We ran DFT (r2SCAN) on Hf6CN3 (Pm) (-0.75% equibiaxial strain in (100)) (remark: doubtful) and found that its E(ε) − E(0) is 2.677 meV/atom.

When aurivilliusite (Hg2OI) (uniaxial [100] strain of +1.6%) is calculated with DFT-LDA, the E(ε) − E(0) is 1.176 meV/atom and the uniaxial normal stress (compression negative) is 0.999 GPa.

We ran DFT (PBE) on ordered SnSe0.25Te0.75 (P4/mmm) (-3% equibiaxial strain in (001)) (remark: doubtful) and found that its E(ε) − E(0) is 23.94 meV/atom.

We ran MACE-MPA-0 (machine-learned potential) on wurtzite zinc sulphide (+2.4% biaxial strain in (0001), no Poisson relaxation) and found that its E(ε) − E(0) is 11.42 meV/atom and its mean in-plane stress σ∥ (positive = tensile) is 3.541 GPa.

When 2H-indium arsenide (-2% equibiaxial strain in (0001)) is calculated with PET-OMat-S+D3(BJ) (machine-learned potential), the E(ε) − E(0) is 8.292 meV/atom and the mean in-plane stress σ∥ (positive = tensile) is -2.358 GPa.

We ran MACE-MPA-0 (machine-learned potential) on the hafnium zirconium niobium nitride Hf2ZrNb3N6 (P3m1) (+2% equibiaxial strain in (0001)) and found that its E(ε) − E(0) is 8.397 meV/atom and its mean in-plane stress σ∥ (positive = tensile) is 5.894 GPa.

We ran MEAM (force field) on NiFe (Cm) (-1% biaxial strain in the (001) plane) and found that its E(ε) − E(0) is 1.762 meV/atom and its mean in-plane stress σ∥ (positive = tensile) is -2.469 GPa.

We ran PET-OMat-S (machine-learned potential) on TaGeSi (I4mm) (+2% uniaxial strain along [110]) and found that its E(ε) − E(0) is 6.133 meV/atom and its uniaxial normal stress (compression negative) is 6.104 GPa.

When rock-salt NbC (Fm-3m) (-4.5% biaxial strain in the (111) plane) is calculated with MACE-MPA-0 (machine-learned potential), the E(ε) − E(0) is 83.92 meV/atom and the mean in-plane stress σ∥ (positive = tensile) is -27.07 GPa.

When sodium silicide (NaSi) (C2/c) (+2.4% equibiaxial strain in (001)) is calculated with SevenNet-l3i5+D3(BJ) (machine-learned potential), the E(ε) − E(0) is 2.784 meV/atom and the mean in-plane stress σ∥ (positive = tensile) is 0.810 GPa.

We ran PBE+D3(BJ) on ordered Ti0.5Zr0.5S2 (P3m1) (uniaxial [11-20] strain of +0.75%) and found that its E(ε) − E(0) is 0.409 meV/atom and its uniaxial normal stress (compression negative) is 0.968 GPa.

When a freestanding sheet of WTeSe (both in-plane lattice constants changed by +0.75%) is calculated with DFT (PBEsol), the E(ε) − E(0) is 1.304 meV/atom and the avg. in-plane σ2D (tension > 0) is 0.957 N/m.

We ran rev-vdW-DF2 on Sn2AsBr (Amm2) (+3% [100] uniaxial strain, lateral dimensions fixed) and found that its E(ε) − E(0) is 3.995 meV/atom and its uniaxial normal stress (compression negative) is 1.651 GPa.

We ran SevenNet-l3i5 (machine-learned potential) on PbSnSTe (Pmm2) (-1% biaxial strain in the (001) plane) and found that its E(ε) − E(0) is 1.119 meV/atom and its mean in-plane stress σ∥ (positive = tensile) is -0.571 GPa.

When LiTaO3 (C2/c) (-3% biaxial strain in the (100) plane, other dimensions held) is calculated with DFT (PBE), the E(ε) − E(0) is 12.98 meV/atom and the mean in-plane stress σ∥ (positive = tensile) is -5.607 GPa.

When Ga3AlO6 (Cm) (-1% biaxial strain in the (001) plane) is calculated with SevenNet-l3i5 (machine-learned potential), the E(ε) − E(0) is 2.141 meV/atom and the mean in-plane stress σ∥ (positive = tensile) is -3.246 GPa.

We ran rigid-ion Morse (force field) on cubic perovskite barium zirconate (uniaxial [001] strain of +1.2%) and found that its E(ε) − E(0) is 2.179 meV/atom and its uniaxial normal stress (compression negative) is 3.852 GPa.

When GeSi5 (Imm2) (strained +2.4% in shear between [100] and [001]) is calculated with PET-MAD-S 1.6 (machine-learned potential), the E(ε) − E(0) is 2.729 meV/atom and the shearing stress is 1.679 GPa.

We ran DFT (r2SCAN) on TiSiC2 (R3m) (-2% equibiaxial strain in (0001)) and found that its E(ε) − E(0) is 12.78 meV/atom and its mean in-plane stress σ∥ (positive = tensile) is -9.063 GPa.

When InTe (P-6m2) (+1.5% biaxial strain in the (0001) plane, other dimensions held) is calculated with PET-OMat-S+D3(BJ) (machine-learned potential), the E(ε) − E(0) is 3.420 meV/atom and the mean in-plane stress σ∥ (positive = tensile) is 0.990 GPa.

We ran DFT (r2SCAN) on Sn2Si3C4Ge (Cm) (+2% equibiaxial strain in (001)) and found that its E(ε) − E(0) is 11.51 meV/atom and its mean in-plane stress σ∥ (positive = tensile) is 6.033 GPa.

We ran DFT (PBE) on a freestanding sheet of ordered Sn0.5Ge0.5O (+1.2% uniaxial strain along the shortest lattice vector) and found that its E(ε) − E(0) is 0.346 meV/atom and its uniaxial stress as force per unit width (positive for tension) is 0.371 N/m.

We ran DFT (PBE) on Mg3PAs (Cmme) (-1% biaxial strain in the (100) plane) and found that its E(ε) − E(0) is 1.752 meV/atom and its mean in-plane stress σ∥ (positive = tensile) is -1.236 GPa.

When Rb2NaAgTi2O6 (C2) (strained +4.5% in shear between [001] and [010]) is calculated with PET-OMAD-S (machine-learned potential), the E(ε) − E(0) is 1.959 meV/atom and the shearing stress is 1.123 GPa.